1. As3B3InSb (P1): DFT-PBEsol formation energy from the elements 0.26 eV/atom
2. Ge2Hf3SiTi3 (P-62m): PET-OMat-S (machine-learned potential) V/N 17.7 Å³/atom